Simulation summary

When zinc-blende InP (space group F-43m) (+2% biaxial strain in the (001) plane, other dimensions held) is calculated with Vashishta (force field), the E_strained − E_unstrained is 9.459 meV/atom and the mean in-plane stress σ∥ (positive = tensile) is 2.851 GPa.
We ran MEAM (force field) on MnFeCo3Ni3 (space group P4mm) (+1% uniaxial strain along [110]) and found that its E_strained − E_unstrained is 0.766 meV/atom and its uniaxial stress (tension positive) is 2.154 GPa.
When PtCu₄Al₂ (space group R3m) (-0.8% [0001] uniaxial strain) is calculated with PET-OMAD-S (machine-learned potential), the E_strained − E_unstrained is 0.472 meV/atom and the uniaxial stress (tension positive) is -1.456 GPa.
We ran MACE-MPA-0 (machine-learned potential) on MgCoGeO₄ (space group Imma) (-0.5% (010) biaxial strain) and found that its E_strained − E_unstrained is 0.448 meV/atom and its mean in-plane stress σ∥ (positive = tensile) is -1.311 GPa.
When Ba2ZrPbO6 (space group Fm-3m) (-0.75% biaxial strain in the (111) plane) is calculated with GGA-PBEsol, the E_strained − E_unstrained is 1.546 meV/atom and the mean in-plane stress σ∥ (positive = tensile) is -1.952 GPa.
When Zr3Cu4Ge2 (space group P-62m) (+1% uniaxial strain along [1-100]) is calculated with PET-MAD-S 1.6 (machine-learned potential), the E_strained − E_unstrained is 0.655 meV/atom and the uniaxial stress (tension positive) is 1.368 GPa.
When 8H-silicon carbide (+1.6% (0001) biaxial strain, out-of-plane dimension fixed) is calculated with GGA-PBE (remark: doubtful), the E_strained − E_unstrained is 8.669 meV/atom.
When ordered MoS₀.₅Se₁.₅ (space group P3̄m1) (+1.6% (0001) biaxial strain, out-of-plane dimension fixed) is calculated with GFN1-xTB (tight binding) (remark: doubtful: it relaxed to a cell whose proportions differ from the given one's by over 8%), the E_strained − E_unstrained is 5.071 meV/atom and the mean in-plane stress σ∥ (positive = tensile) is 2.493 GPa.
When calcite LuBO3 (space group R-3c) (+1% biaxial strain in the (0001) plane) is calculated with CHGNet 0.3.0 (machine-learned potential), the E_strained − E_unstrained is 1.688 meV/atom and the mean in-plane stress σ∥ (positive = tensile) is 2.421 GPa.
When PtCoO₂ delafossite (+3% strain along [0001], no Poisson relaxation) is calculated with PET-OMat-S (machine-learned potential), the E_strained − E_unstrained is 16.08 meV/atom and the uniaxial stress (tension positive) is 15.83 GPa.
When NaLaHf₂O₆ (space group I4̄2m) (-1% (110) biaxial strain) is calculated with SevenNet-0 (machine-learned potential), the E_strained − E_unstrained is 3.010 meV/atom and the mean in-plane stress σ∥ (positive = tensile) is -3.648 GPa.
When thorium hexaboride (ThB₆) (space group Pm3̄m) (-1.6% (001) biaxial strain) is calculated with MACE-MPA-0 (machine-learned potential), the E_strained − E_unstrained is 8.043 meV/atom and the mean in-plane stress σ∥ (positive = tensile) is -8.497 GPa.
We ran PET-MAD-S 1.6 (machine-learned potential) on CdZnSSe (space group P3m1) (-2.4% uniaxial strain along [0001]) and found that its E_strained − E_unstrained is 3.652 meV/atom and its uniaxial stress (tension positive) is -1.982 GPa.
When Co₃PdSi₄ (space group R3) (+2% (101̄0) biaxial strain, out-of-plane dimension fixed) is calculated with PET-OMat-S (machine-learned potential), the E_strained − E_unstrained is 12.53 meV/atom and the mean in-plane stress σ∥ (positive = tensile) is 8.142 GPa.
We ran MACE-MPA-0 (machine-learned potential) on TiVO₄ (space group Pmc2₁) (-1% (001) biaxial strain) and found that its E_strained − E_unstrained is 1.637 meV/atom and its mean in-plane stress σ∥ (positive = tensile) is -1.376 GPa.
We ran GGA-PBEsol on a sheet of MoS2 (+2.4% biaxial strain in its plane) and found that its E_strained − E_unstrained is 16.41 meV/atom and its mean in-plane 2D stress (positive = tensile) is 3.823 N/m.